crystal, system, method, remark, result
amorphous SiO2 with 4.1 OH per nm², "reaction Ru(tmm)(CO)3 → Ru(tmm)(CO)2* + CO (Ru(tmm)(CO)3 = tricarbonyl(trimethylenemethane)ruthenium) at a full inhibitor layer of (3-aminopropyl)triethoxysilane (bound by APTES + H* → SiC7H18NO2* + C2H6O; 1.4 per nm²), 1.45 nm² cell, gas at 10 Pa", transition-state theory on rev-vdW-DF2//r2SCAN+rVV10, "not checked against measurements; from a constrained structure, not a true saddle; one patch of a glass that a learned potential made; other bonds change too; the slab has a lower form; with estimated vibrations", "log10 of the net turnover frequency in s⁻¹ at 150 °C, neglecting competing reactions -23.2; log10 of the net turnover frequency in s⁻¹ at 250 °C, neglecting competing reactions -19.1; log10 of the net turnover frequency in s⁻¹ at 350 °C, neglecting competing reactions -16.3"
amorphous Si3N4 with 4.3×10¹⁴ cm⁻² NH2 and 4.3×10¹⁴ cm⁻² NH, "reaction N-H* + Ru(EtCp)2 → N-Ru(EtCp)* + EtCpH (Ru(EtCp)2 = bis(ethylcyclopentadienyl)ruthenium) at a full inhibitor layer of 1,2,4-triazole (bound by triazole + NH2* → C2H2N3* + NH3; 3.4 per nm²), less one molecule per cell,, supercell area 1.16 nm², p_gas = 10 Pa", transition-state theory on r2SCAN+rVV10, not checked against measurements; its edge-sharing tetrahedra may be unusually reactive; one patch of a glass that a learned potential made; the slab has a lower form; with estimated vibrations, "log10 of the net turnover frequency in s⁻¹ at 150 °C, neglecting competing reactions -25.4; log10 of the net turnover frequency in s⁻¹ at 250 °C, neglecting competing reactions -20.8; log10 of the net turnover frequency in s⁻¹ at 350 °C, neglecting competing reactions -17.7"
bare Ru(0001) surface, "reaction MoO2Cl2 → MoO2Cl2* (between the inhibitors) at a full inhibitor layer of bis(dimethylamino)dimethylsilane (bound by SiMe2(NMe2)2 → SiC6H17N2* + ½ H2; 1.9 per nm²), supercell area 1.57 nm², p_gas = 10 Pa", transition-state theory on optB88-vdW//r2SCAN+rVV10, "not checked against measurements; from a constrained structure, not a true saddle; the adsorbed precursor is ionized, so this holds only at about one per cell; the inhibitors move aside, over an unknown barrier; the top may be a constrained point on the way into the layer; with estimated vibrations", "log10 of the net turnover frequency in s⁻¹ at 250 °C, neglecting competing reactions 4.2; log10 of the net turnover frequency in s⁻¹ at 400 °C, neglecting competing reactions 3.6; log10 of the net turnover frequency in s⁻¹ at 550 °C, neglecting competing reactions 0.7"
bare W(110) surface, "reaction Mo(CO)6 → Mo(CO)5* + CO* at a full inhibitor layer of benzotriazole (bound by benzotriazole → C6H5N3*; 2.0 per nm²), less one molecule per cell,, supercell area 1.48 nm², p_gas = 10 Pa", transition-state theory on r2SCAN+rVV10, not checked against measurements; an upper limit; other bonds change too; with estimated vibrations, "log10 of the net turnover frequency in s⁻¹ at 150 °C, neglecting competing reactions 4.2; log10 of the net turnover frequency in s⁻¹ at 250 °C, neglecting competing reactions 4.2; log10 of the net turnover frequency in s⁻¹ at 350 °C, neglecting competing reactions 4.1"